Computed values

tetragonal InPS$_{4}$ (space group I$\bar{4}$), +3% uniaxial strain along [001], other dimensions held | PBEsol | mean distance to the nearest neighbour: 2.131 Å | shortest distance from P to its first shell of neighbours: 2.058 Å | longest distance from P to its first shell of neighbours: 2.058 Å